Simulation summary

When SnMoS4 (space group P-6m2) is calculated with PBE+D3(BJ), the density is 4.892 g/cm³, the mean distance to the nearest neighbour is 2.500 Å, the lattice constant a is 3.366 Å, the lattice constant c is 11.86 Å and the mean distance from the Sn site to its 6 nearest neighbours is 2.545 Å.

When HfSiO4 (phase not stated) is measured, the density is 6.97 g/cm³. We ran PBE on hafnium(IV) silicate (space group P-3m1) and found that its density is 3.284 g/cm³, its mean distance to the nearest neighbour is 1.751 Å, its lattice constant a is 5.560 Å, its lattice constant c is 10.22 Å and its mean distance from the Hf site to its 4 nearest neighbours is 1.921 Å.